Formula	Space group	Case	Functional	Remark	Result
clean TiN(100)	-	C6H6 adsorbed, 1.16 nm² supercell	transition-state theory on r2SCAN+rVV10	not checked against measurements	Arrhenius activation energy of molecular desorption (250 °C) 0.69 eV; log10 of the prefactor of molecular desorption in s⁻¹ (250 °C) 15.3; log10 of the rate constant of molecular desorption in s⁻¹ (150 °C) 7.1; log10 of the rate constant of molecular desorption in s⁻¹ (250 °C) 8.7; log10 of the rate constant of molecular desorption in s⁻¹ (350 °C) 9.7; log10 of the rate constant of molecular desorption in s⁻¹ (450 °C) 10.4
K_i in amorphous Al2O3	-	charge state +1, EF at midgap, averaged over the lowest-energy site of each cell	DD-PBE0 on r2SCAN geometries	not checked against measurements; a learned potential made the glass; the glass settled further in some cells	solution energy (against a free K atom) -2.37 eV
Ga vacancy near the interface of Al2O3 on GaN(0001)	-	depth 0.8 Å in GaN, interface 1 = Ga-polar (0001) GaN meeting Al2O3, 3 N + 1 O nearest neighbours	HSE	one site in one model; the defect moves or rebonds away from this site; this method missed its lab check	isotropic N-14 hyperfine coupling of the atom with the most spin (charge state +2) 20.3 MHz
monoclinic P21/c ZrO2 with uncompensated V_O on 3.12% of the O sites	-	Zr32O62 supercell in its lowest-energy orientation, clamped to the +2% biaxially strained (001) plane of the polar phase	GGA-PBEsol	not checked against measurements	mean static permittivity (at fixed strain) 21.0; static permittivity normal to the film (at fixed strain, with its long axis in the film's plane and its twofold axis in the film's plane) 24.0; mean optical permittivity 6.12; lowest principal static permittivity (at fixed strain) 17.5; middle principal static permittivity (at fixed strain) 21.6; highest principal static permittivity (at fixed strain) 24.0
zinc-blende indium phosphide	F-43m, cubic	point defect Fe_In, neutral defect with 5 unpaired electrons	HSE06 (partly with r2SCAN force constants) + T-matrix	not checked against measurements; leaves out scattering by the defect's spin or reorientation	resonant phonon-scattering frequency 3.0 THz
CH2C(CH)O adsorbed on the Ru(10-11) surface	-	-	rev-vdW-DF2	this method missed its lab check	formation energy (against CH4(g), H2O(g) and H2(g)) 2.32 eV
the reaction C2H2* → 2 CH* on Ir(111) precovered with 15.5 Zn per nm²	-	1.03 nm² cell	r2SCAN+rVV10//rev-vdW-DF2	the same calculation in rev-vdW-DF2 missed its lab check on clean surfaces' barriers; the saddle has no imaginary mode on a rigid slab; the clean surface's value is doubtful	energy of the transition state less that on the clean surface, both relative to the gas 3.93 eV
orthorhombic Sc3P (scandium phosphide)	Pnma, orthorhombic	-	RPBE//rev-vdW-DF2	not checked against measurements	harmonic enthalpy of formation at 298 K (from solid Sc and black phosphorus) -0.804 eV/atom
gas-phase reaction MoOF4 + Si(OH)(CH3)(OSiH3)2 → MoO(OSi(CH3)(OSiH3)2)F3 + HF	-	second reactant: a molecular model of a silanol beside a methyl; surface modeled: a low-k organosilicate	PW6B95-D3(BJ)//ωB97X-D3(BJ)	not checked against measurements; the new group bends back onto the metal, which a surface may not allow	reaction enthalpy at 298 K -28.8 kJ/mol
cubic purple plague	Fm-3m, cubic	point defect Cl_Au	RPBE + defect scattering theory	not checked against measurements; spin-orbit coupling would change it	residual resistivity in the dilute limit 15.3 μΩ cm per at.%
wz-Zn0.67Mg0.33O with a cation-site Sr concentration of 4.17%	-	no applied stress, one SQS realization with cell contents Zn30Mg16Sr2O48	r2SCAN+rVV10	this method missed its lab check	optical permittivity perpendicular to c 3.64; optical permittivity along c 3.71
gas-phase dissociation SnMe3(NC4H8) → SnMe3 + NC4H8	-	ligand: pyrrolidino	ωB97M-V//ωB97X-D3(BJ)	not checked against measurements	bond dissociation energy at 0 K 2.69 eV
gaseous OCH2CF3	-	name: 2,2,2-trifluoroethoxyl radical	ωB97M-V//ωB97X-D3(BJ)	-	O 2p share of the extra electron's orbital in the relaxed anion 82 %; H 1s share of the extra electron's orbital in the relaxed anion 15 %; root-mean-square radius of the extra electron's orbital in the relaxed anion 1.3 Å
an extra Mg atom in amorphous SiO2	-	charge +2, Fermi level at mid-gap, mean over cells' lowest sites	DD-PBE0 on r2SCAN geometries	not checked against measurements; a learned potential made the glass	solution energy (against a free Mg atom) -2.81 eV
3C-silicon carbide	-	point defect Mo_Si, 1E20 defects/cc, defect charge +2, free-carrier scattering off	r2SCAN + T-matrix and Boltzmann transport	this method missed its lab check on dopants that give free carriers; the defect's scattering is probably a little low; may not be converged in the phonon mesh	reduction of the lattice thermal conductivity at 300 K 60 %; added thermal resistivity at 300 K 2.9 m K/kW
amorphous C96H54 (a-C:H, [H] = 36 at.%)	-	one N2 molecule, migration bottleneck of one amorphous cell, 17 C in the ring, nearest atom of the unperturbed glass 1.58 Å from the centre, shortest contact N···H = 2.01 Å, at the saddle point	r2SCAN+rVV10	the glass is a bond-switching model; for the intact gas, which may also react with the glass	Bader charge of the molecule -0.10 e; bond length in the molecule 1.115 Å; largest displacement of an atom of the glass 0.63 Å; strain energy of the glass 0.81 eV
beta-gallium oxide	-	point defect C_Ga, Ga_tet site, net charge +1, C off-site in the optimized geometry	GGA-PBEsol	-	on-site force constant of C (softest direction) 17.6 eV/Å²; on-site force constant of C (intermediate direction) 60.2 eV/Å²; on-site force constant of C (stiffest direction) 65.1 eV/Å²
HfO2(-111) (monoclinic, hydroxylated, 2.3 terminal OH nm⁻² + 2.3 bridging OH nm⁻²)	-	Cl atom (in Cl4Ta; bonded to Ta, and to Hf of the surface; Cl-Ta 2.49 Å, Cl-surface Hf 2.59 Å) of the adsorbed product of the step O-H* + TaCl5 → O-TaCl4* + HCl, areal coverage of 0.76 per square nanometer	r2SCAN ΔSCF on r2SCAN+rVV10 geometries	its lab check passed, but had no case like this; the product may have lower forms	core-level Cl 2p3/2 binding energy (from the vacuum level of the adsorbate-free surface, calibrated to one measured line) 204.10 eV
gaseous GaMe(nBu)	-	name: butyl(methyl)gallium	CCSD(T)//ωB97X-D3(BJ)	not checked against measurements	vertical ionization energy 6.67 eV; adiabatic ionization energy 5.61 eV; vertical electron affinity 0.61 eV; adiabatic electron affinity 1.13 eV; anion vertical detachment energy 1.41 eV
Langmuir–Hinshelwood reaction of Ta(NH2)F5* with H* yielding Ta(NH2)F4* and HF* on N-terminated epsilon-TaN(10-11)	-	-	r2SCAN+rVV10//rev-vdW-DF2	the same calculation in rev-vdW-DF2 missed its lab check; a bond is so stretched that an adsorbate may be little more than its pieces; freeing the products takes more than this barrier; the barrier may be far too high, as the path may not begin at the reactant's lowest pose; the path may not begin at the reactant's pose; only an estimate, as no saddle converged; a reactant or product has no intact minimum	activation barrier from the separately adsorbed reactants 1.73 eV
the aqueous reaction CH3C(O)OOH + Si(OH)(SiH3)2(SnH3) → CH3COOH + Si(OH)(SiH3)(SnH3)(OSiH3)	-	undissociated molecules at 1 mol/L in pure water, no explicit solvent	ωB97M-V/SMD//B3LYP-D4	checked against only a few measurements	Gibbs energy of reaction at 25 °C -518.4 kJ/mol; electronic energy of reaction -526.4 kJ/mol
AlN(10-10) passivated with one NH2 group on every outermost Al and one H atom on every outermost N	-	band of the scissor of NH2 bonded to Al (6 modes per cell) at the reacting site before the step N-H* + MoO2Cl2 → N-MoO2Cl* + HCl, cell area 0.9 nm²	GGA-PBEsol	not checked against measurements	infrared intensity (per cell, field normal to the surface) 97 km/mol
antimony incorporated at one Al lattice site 5.8 Å beneath the RuAl(100) surface (Al-terminated)	-	-	BEEF-vdW on rescaled rev-vdW-DF2 geometries	the same calculation in rev-vdW-DF2 missed its lab check on pure metals	substitution energy (Sb taken from gaseous SbH3 minus 3/2 H2, Al returned to solid Al) -0.27 eV
methylated a-SiO2 slab modeling SiOCH, bearing 2.8 Si-CH3 groups and 1.4 OH groups per nm²	-	reaction O-H* + TiBr4 → O-TiBr3* + HBr, in-plane cell area 1.45 nm², pressure of the gas 10 Pa	transition-state theory on optB88-vdW//r2SCAN+rVV10	not checked against measurements; one patch of a glass that a learned potential made; the slab may have a lower form	Arrhenius activation energy of desorption of the gaseous product (250 °C) 0.31 eV; log10 of the rate constant of desorption of the gaseous product in s⁻¹ (250 °C) 10.9